Formula & Space group & System & Functional & Remark & Result & measured \\
\hline
Cu$_{2}$AuPS$_{4}$ & No. 121 & - & DFT (r2SCAN) & - & EFG tensor eigenvalue V$_{zz}$ for Au 20.3 ×10²¹ V/m²; Au-site field-gradient asymmetry parameter 0.00 & - \\
amorphous Ba0.9Ti0.1O1.1 on GaN & - & - & r2SCAN with hybrid band edges & a learned potential made the glass; this method failed a lab check: barrier for electrons & conduction-edge offset (insulator relative to the semiconductor) 1.218 eV & - \\
Ba2InGaO5 & Imma & Mg on Ga's site, in the growth that favours it most & r2SCAN with HSE06 band edges & - & defect formation energy of the 0 charge state for E$_{F}$ at the valence band edge 0.98 eV & - \\
AgI & F-43m & on the r2SCAN+rVV10 structure & r2SCAN+rVV10 with independent particles and G0W0's gap, at long wavelengths & - & refractive index (RI) 2.08; optical birefringence 0.000 & refractive index 2.22 (sphalerite, at 589 nm); AgI (iodyrite, P63mc): size of the birefringence 0.01 (single crystal, at 589 nm) \\
TiRuRhGa & F-43m & - & HSE06 with spin–orbit coupling & - & electrical conductivity per relaxation time σ/τ of the undoped material at 300 K 0.93 ×10¹⁸ per Ω m s; electrical conductivity per relaxation time σ/τ of the undoped material at 600 K 5.7 ×10¹⁸ per Ω m s; electrical conductivity per relaxation time σ/τ of the undoped material at 900 K 13 ×10¹⁸ per Ω m s & - \\
TaCo$_{3}$/β-Ga$_{2}$O$_{3}$($\bar{2}$01) & - & - & r2SCAN with HSE06 band edges & this method failed its lab check & Schottky barrier to the conduction band 0.45 eV; Schottky barrier to the valence band 3.74 eV & - \\
Ba$_{2}$CdUO$_{6}$ & No. 225 & - & r2SCAN with spin–orbit coupling & The undoped crystal's own electrons and holes change the coefficient by 10 μV/K or more up to 10¹⁹ per cm³ at 900 K, and the second set's often at heavier doping and lower temperature too. Those values, of which some even have their sign reversed, hang on the gap, and on giving electrons and holes the same relaxation time. r2SCAN usually makes a gap too narrow. HSE06 gives these bands a gap of 3.32 eV; The electrons are so heavy that they may hop rather than move in bands, which the calculation assumes & Seebeck coefficient S of the undoped material at 900 K 1032 μV K⁻¹ & - \\
Sr$_{2}$RhRuO$_{8}$ & No. 1 & - & DFT (r2SCAN) & - & Curie–Weiss θ 11 K & - \\
Nb$_{2}$C(100)/trigonal SiO$_{2}$(10$\bar{1}$0) stack & - & - & r2SCAN+rVV10 & - & dipole-induced potential shift at the interface -0.47 eV & - \\
half-Heusler TaCoSn & No. 216 & hole transport & HSE06 with spin–orbit coupling & - & S at carrier concentration 1e+18 cm⁻³ and T = 300 K 664 μV K⁻¹; S at carrier concentration 1e+19 cm⁻³ and T = 300 K 469 μV K⁻¹; S at carrier concentration 1e+20 cm⁻³ and T = 300 K 293 μV K⁻¹; S at carrier concentration 1e+21 cm⁻³ and T = 300 K 155 μV K⁻¹ & - \\
Tl$_{2}$Hg$_{2}$NiCl$_{8}$ & No. 12 & - & r2SCAN+U+rVV10 & - & heat of formation -0.94 eV atom⁻¹ & - \\
CoP$_{3}$ & No. 204 & point defect O$_{P}$ & hybrid DFT (HSE06) & - & acceptor ionization energy (0/1−) 0.00 eV; (0/1−) acceptor level below the conduction band 0.19 eV & - \\
MgRuTaO$_{6}$ & No. 102 & - & r2SCAN with spin–orbit coupling & - & Ru orbital moment for magnetization along the c axis -0.014 Bohr magnetons; orbital moment of Ru for a-axis magnetisation -0.022 Bohr magnetons & - \\
Hf$_{4}$Co$_{2}$In$_{4}$Sn & No. 10 & - & DFT (r2SCAN) & - & Néel temperature T$_{N}$ 129 K; Curie–Weiss θ 71 K & - \\
GaAl$_{2}$As$_{3}$ & No. 9 & - & DFT (r2SCAN) & - & rms vibrational amplitude of As in the a direction at 298 K 0.083 Å; RMS atomic displacement (As, b axis, 298 K) 0.083 Å; rms displacement of As along c at 298 K 0.083 Å & - \\
zinc-blende GeSi & F-43m & interstitial H & hybrid DFT (HSE06) & - & (1+/1−) transition level above the valence band 0.51 eV; (1+/1−) transition level below the conduction band 0.59 eV & - \\
AgSnAsTe3 & P21/m & - & r2SCAN with spin–orbit coupling & The undoped crystal's own electrons and holes change the coefficient by 10 μV/K or more up to 10¹⁹ per cm³ at 600 K and up to 10²⁰ at 900 K, and the second set's often at heavier doping and lower temperature too. Those values, of which some even have their sign reversed, hang on the gap, and on giving electrons and holes the same relaxation time. r2SCAN usually makes a gap too narrow. HSE06 gives these bands a gap of 0.53 eV & Seebeck coefficient S of the undoped material at 600 K -89 μV K⁻¹; Seebeck coefficient S of the undoped material at 900 K -92 μV K⁻¹ & - \\
stannite-type Cu$_{2}$ZnGeSe$_{4}$ & - & point defect Ge$_{Zn}$ & hybrid DFT (HSE06) & further charges may be stable & emission FWHM at 300 K for electron capture in charge state +1 0.30 eV & - \\
Ce$_{2}$GeBr$_{2}$ & No. 166 & - & r2SCAN+rVV10 & - & atomisation energy per atom 4.76 eV atom⁻¹; density 5.27 g/cm^3 & - \\
Sr$_{2}$ZnO$_{3}$ & No. 62 & point defect Cl$_{O}$, 4c position, (x, y, z) = (0.02, 0.25, 0.4), growth chemical potentials minimizing the defect's E$_{form}$ & r2SCAN with HSE06 band edges & - & energy of defect formation with the Fermi level at the gap centre 0.92 eV & - \\
bixbyite In$_{2}$O$_{3}$ & - & point defect Ba$_{In}$, Wyckoff 8a (0, 0, 0), at the chemical potential limit that most favors the defect & r2SCAN with HSE06 band edges & - & defect formation energy of the +2 charge state for E$_{F}$ at the valence band edge 2.25 eV; defect formation energy of the 0 charge state for E$_{F}$ at the valence band edge 3.35 eV; defect formation energy of the -1 charge state for E$_{F}$ at the valence band edge 4.37 eV & - \\
IrPt2Ge4 & C2/m & - & DFT (r2SCAN) & - & EFG tensor eigenvalue V$_{zz}$ for Ir 21.8 ×10²¹ V/m²; Ir-site field-gradient asymmetry parameter 0.75; magnitude of C$_{Q}$(Ir) 430 MHz; highest zero-field quadrupole resonance frequency of the Ir nuclei 234 MHz; EFG tensor eigenvalue V$_{zz}$ for Pt 17.4 ×10²¹ V/m²; Pt-site field-gradient asymmetry parameter 0.67 & - \\
HfZrCo$_{2}$Zn & No. 44 & - & r2SCAN with spin–orbit coupling & - & Hf orbital moment for magnetization along the c axis -0.007 Bohr magnetons; Zr orbital moment for magnetization along the c axis -0.007 Bohr magnetons & - \\
CaP$_{3}$O$_{9}$ & No. 20 & - & r2SCAN shifted to the HSE06 gap & - & 589 nm absorption coefficient due to k-conserving transitions 13 per μm & - \\
YbCr2Si2 & I4/mmm & - & DFT (r2SCAN) & - & magnetic moment 0.06 μ_B/atom & - \\
ε-Bi$_{2}$O$_{3}$ & - & point defect Sn$_{Bi}$, in the growth environment that most promotes this defect & r2SCAN with HSE06 band edges & - & defect formation energy of the +1 charge state for E$_{F}$ at the valence band edge -0.24 eV & - \\
Zr$_{3}$Au$_{2}$Al & No. 123 & - & DFT (r2SCAN) & - & EFG tensor eigenvalue V$_{zz}$ for Au -17.4 ×10²¹ V/m²; Au-site field-gradient asymmetry parameter 0.00; magnitude of C$_{Q}$(Au) 230 MHz; highest zero-field quadrupole resonance frequency of the Au nuclei 115 MHz & - \\
VO$_{2}$F & No. 9 & - & DFT (r2SCAN) & - & root-mean-square displacement of V along one axis at 0 K 0.039 Å; root-mean-square displacement of O along one axis at 0 K 0.062 Å; root-mean-square displacement of F along one axis at 0 K 0.061 Å & - \\
TlSbTe$_{2}$(11$\bar{2}$0)/As$_{2}$Te$_{3}$(001) stack & - & - & r2SCAN+rVV10 & - & dipole-induced potential shift at the interface -0.35 eV & - \\
Ti$_{6}$Pd$_{5}$Au & No. 71 & recoil-free γ-ray resonance absorption by gold-197 & DFT (r2SCAN) & - & Au quadrupole splitting -1.21 mm/s; EFG tensor eigenvalue V$_{zz}$ for Au -11.4 ×10²¹ V/m²; Au-site field-gradient asymmetry parameter 0.01 & - \\
Ca$_{5}$Ge$_{3}$O$_{11}$ & No. 2 & point defect Sb$_{Ge}$, 2i, frac. coords. 0.21 0.21 0.02, growth conditions minimizing the defect's E$_{form}$ & r2SCAN with HSE06 band edges & - & energy of defect formation with the Fermi level at the gap centre 0.79 eV & - \\
VSn$_{2}$/GaN(000$\bar{1}$) & - & - & DFT (r2SCAN) & - & interface energy 1.30 J/m^2 & - \\